Computed values

formula, symmetry, method, remark, formation energy [eV per atom], experimental value
In2Ba2O5, "P4/mmm, #123", WC, doubtful: it includes the strain energy of another functional's geometry, -2.13, -
GaNa3I4, "I4/mmm, #139", r²SCAN+SOC, doubtful: it includes the strain energy of another functional's geometry, -1.29, -
PtTi2SiGe, "Pmc2_1, #26", BLYP, doubtful: it includes the strain energy of another functional's geometry, -0.58, -
BiSc4Te2Se, "I4/mmm, #139", SCAN, doubtful: it includes the strain energy of another functional's geometry, -1.22, -
RhAs2, "P2_1/c, #14", DFT-PBEsol, -, -0.52, -
ZrLi2Na2SO3, "Cm, #8", DFT-HSE06, -, -2.16, -
Bi2InMgPd8Mn4, "C2/m, #12", DFT-PBEsol, -, -0.24, -
AlW2Ti2C3, "P-6m2, #187", DFT-HSE06, -, -0.42, -
MoZnN2, "P6_3/mmc, #194", DFT-r2SCAN, -, -0.42, -
BiSnIn, "I4mm, #107", PET-OMat-S (machine-learned potential), -, 0.04, -
NbVO4, "I4_1/a, #88", BEEF-vdW, doubtful: it includes the strain energy of another functional's geometry, -2.43, -
Cu3Si, "P6_3/mmc, #194", BEEF-vdW, doubtful: it includes the strain energy of another functional's geometry, -0.01, Cu3Si (phase not stated): formation enthalpy = -13.6 kJ/mol
V6Ti2C4AsP3, "Cm, #8", PET-OMat-S (machine-learned potential), -, -0.76, -
PdSeO3, "P2_1/m, #11", DFT (LDA), doubtful: it includes the strain energy of another functional's geometry, -0.82, -
Ga4Ru4Ba3, "I-43m, #217", DFT-r2SCAN, -, -0.27, -
Sn2NbTe4Se2, "C2/m, #12", rev-vdW-DF2, doubtful: it includes the strain energy of another functional's geometry, -0.23, -
In2PAs, "Pmc2_1, #26", optB86b-vdW, doubtful: it includes the strain energy of another functional's geometry, -0.17, -
Au2Rh6Ti, "Immm, #71", PET-OMat-S (machine-learned potential), -, -0.18, -
Cr2LaP2, "I4/mmm, #139", DFT-HSE06, doubtful: it includes the strain energy of another functional's geometry, -0.69, -
LaRb3Cl6, "C2/m, #12", r²SCAN+D3(BJ)-ATM+SOC, doubtful: it includes the strain energy of another functional's geometry, -2.50, -
Al4NiPtCu2, "P4/mmm, #123", optB88-vdW, doubtful: it includes the strain energy of another functional's geometry, -0.50, -
Mo3Ti2S10, "Cm, #8", HSE06+D3(BJ), doubtful: it includes the strain energy of another functional's geometry, -1.16, -
Cu5MnGe2, "Amm2, #38", DFT-r2SCAN, not the ground state, 0.00, -
Rh6MgSiAs3, "P-6m2, #187", r²SCAN+SOC, -, -0.68, -